crystal, symmetry, system, method, remark, result
InNbTe4, Imma, at the lattice parameters of BiNbTe4, DFT-r2SCAN, -, average distance from each atom to its closest neighbor 2.850 angstrom; mean In-site bond distance (CN = 6) 3.031 angstrom
RbLaMn4As4, C2/m, sheared by +4.5% between the [010] and [001] axes, DFT-PBE, -, average distance from each atom to its closest neighbor 2.634 angstrom; smallest first-neighbour distance of lanthanum 3.187 angstrom; maximum first-shell bond length around lanthanum 4.052 angstrom
Y3Ru, Pnma, -3% biaxial (001) strain at constant perpendicular cell length, DFT-PBEsol, -, average distance from each atom to its closest neighbor 2.707 angstrom; smallest first-neighbour distance of yttrium 2.654 angstrom; maximum first-shell bond length around yttrium 2.892 angstrom
CoPtAl2, P4/mmm, on the lattice of CoNiAl2, DFT-PBE, -, average distance from each atom to its closest neighbor 2.456 angstrom; mean Pt-site bond distance (CN = 8) 2.569 angstrom
TiSi3O8, P-4m2, "+2% uniaxial strain along [001], other dimensions held", DFT-r2SCAN, -, average distance from each atom to its closest neighbor 1.636 angstrom; smallest first-neighbour distance of titanium 1.801 angstrom; maximum first-shell bond length around titanium 1.801 angstrom
tungsten disulfide, -, "atomically thin sheet, at the lattice parameters of WSe2", DFT-PBE, -, average distance from each atom to its closest neighbor 2.451 angstrom; vertical distance between the top and bottom atoms 3.057 angstrom; mean S-site bond distance (CN = 3) 2.451 angstrom
Pb2SSe, -, sheet, DFT (LDA), -, average distance from each atom to its closest neighbor 2.702 angstrom; vertical distance between the top and bottom atoms 2.838 angstrom; lattice parameter a 4.196 angstrom; cell parameter along the b axis 8.387 angstrom; mean Pb-site bond distance (CN = 3) 2.849 angstrom
ordered Pt2Ge1.5Si1.5, P-6m2, "uniaxial ε_[11-20] = +3%, ε⊥ = 0", DFT-PBE, -, average distance from each atom to its closest neighbor 2.548 angstrom; smallest first-neighbour distance of platinum 2.496 angstrom; maximum first-shell bond length around platinum 2.802 angstrom
PtCo2Ni, P4/mmm, at the lattice parameters of FeCo2Ni, DFT-PBE, -, average distance from each atom to its closest neighbor 2.493 angstrom; mean Pt-site bond distance (CN = 12) 2.503 angstrom
Cu2FeSSe2, P3m1, "uniaxial ε_[11-20] = +2%, ε⊥ = 0", DFT-PBEsol, -, average distance from each atom to its closest neighbor 2.296 angstrom; smallest first-neighbour distance of sulfur 2.223 angstrom; maximum first-shell bond length around sulfur 2.524 angstrom
MoSeTe, -, atomically thin sheet, DFT-PBEsol, -, average distance from each atom to its closest neighbor 2.577 angstrom; vertical distance between the top and bottom atoms 3.750 angstrom; lattice parameter a 3.376 angstrom; cell parameter along the b axis 5.825 angstrom; mean Mo-site bond distance (CN = 6) 2.611 angstrom
ordered Zr0.25Ti0.75O2, P2/m, +3% biaxial (100) strain at constant perpendicular cell length, DFT-PBE, -, average distance from each atom to its closest neighbor 2.027 angstrom; smallest first-neighbour distance of oxygen 2.009 angstrom; maximum first-shell bond length around oxygen 2.194 angstrom
ordered Hf0.75Zr0.25O2, P1, at the lattice parameters of ZrTi3O8, DFT-PBE, -, average distance from each atom to its closest neighbor 2.015 angstrom; mean first-shell distance at the Hf site 2.078 angstrom
ordered Hf0.25Zr0.75O2, P-4m2, -4.5% biaxial (001) strain at constant perpendicular cell length, DFT-PBE, -, average distance from each atom to its closest neighbor 2.037 angstrom; smallest first-neighbour distance of hafnium 2.029 angstrom; maximum first-shell bond length around hafnium 2.029 angstrom
zinc oxide, -, sheared by +1.8% between the [0001] and [11-20] axes, DFT-PBE, -, average distance from each atom to its closest neighbor 2.002 angstrom; smallest first-neighbour distance of oxygen 2.002 angstrom; maximum first-shell bond length around oxygen 2.011 angstrom
SnHgSe2, -, atomically thin sheet, DFT-PBE, -, average distance from each atom to its closest neighbor 2.839 angstrom; vertical distance between the top and bottom atoms 3.240 angstrom; lattice parameter a 4.038 angstrom; cell parameter along the b axis 4.090 angstrom; mean Hg-site bond distance (CN = 3) 2.875 angstrom
BaCaTi2O6, P4/mmm, sheared by +4.5% between the [110] and [001] axes, DFT-PBEsol, -, average distance from each atom to its closest neighbor 2.076 angstrom; smallest first-neighbour distance of oxygen 1.895 angstrom; maximum first-shell bond length around oxygen 2.017 angstrom
ordered W0.25Mo0.75Se2, Pmm2, +1.5% biaxial (010) strain at constant perpendicular cell length, r²SCAN+rVV10, -, average distance from each atom to its closest neighbor 2.542 angstrom; smallest first-neighbour distance of tungsten 2.538 angstrom; maximum first-shell bond length around tungsten 2.545 angstrom
In3GaTeSe3, Pm, "-2.25% biaxial strain in the (001) plane, other dimensions held", r²SCAN+D3(BJ), -, average distance from each atom to its closest neighbor 2.578 angstrom; smallest first-neighbour distance of gallium 2.460 angstrom; maximum first-shell bond length around gallium 2.619 angstrom
W2N, I41/amd, -, DFT (LDA), doubtful, average distance from each atom to its closest neighbor 2.079 angstrom
ZnSiS3, -, sheet, DFT-PBEsol, -, average distance from each atom to its closest neighbor 2.296 angstrom; vertical distance between the top and bottom atoms 5.860 angstrom; lattice parameter a 3.439 angstrom; mean first-shell distance at the S site 2.500 angstrom
K3S2O, P3, +1.6% biaxial (0001) strain at constant perpendicular cell length, DFT-PBE, -, average distance from each atom to its closest neighbor 2.296 angstrom; smallest first-neighbour distance of potassium 2.699 angstrom; maximum first-shell bond length around potassium 2.779 angstrom
Zn2CdSe3, Cmc21, on the lattice of Zn2CdS3, DFT-r2SCAN, -, average distance from each atom to its closest neighbor 2.371 angstrom; mean Se-site bond distance (CN = 4) 2.406 angstrom
GaAlBi2, P-4m2, "+2% uniaxial strain along [001], other dimensions held", DFT-PBE, -, average distance from each atom to its closest neighbor 2.808 angstrom; smallest first-neighbour distance of bismuth 2.807 angstrom; maximum first-shell bond length around bismuth 2.812 angstrom